TaV2Pd9 (space group P-3m1) | BLYP | magnetization M 0.31 μ_B/atom
Fe4SbAs (space group Imma) | DFT (PBEsol) | magnetization M 1.36 μ_B/atom
PdNi2Al (space group P4/mmm), -0.5% uniaxial strain along [001] | DFT (PBEsol) | magnetization M 0.16 μ_B/atom
VKF2Cl2 (space group P4/mmm) | r2SCAN+rVV10 | magnetization M 0.33 μ_B/atom
Mo3Co (space group Pm-3n), on the lattice of Mo3Al | DFT-LDA | magnetization M 0.35 μ_B/atom
Ru4CrV3 (space group Im-3m) | DFT (PBEsol) | magnetization M 0.43 μ_B/atom
CuNi2Co (space group P4/mmm) | HSE06 hybrid DFT | magnetization M 0.87 μ_B/atom
Fe2MnGe3 (space group Cmmm) | DFT (PBEsol) | magnetization M 0.76 μ_B/atom